Calculated properties

Formula  Symmetry  Theory  Cell volume per atom [A^3/atom]
K3 O4 Ta1  No. 62  r²SCAN  17.9
B4 Ga2 Mo2 Ti1  No. 71  r²SCAN  10.6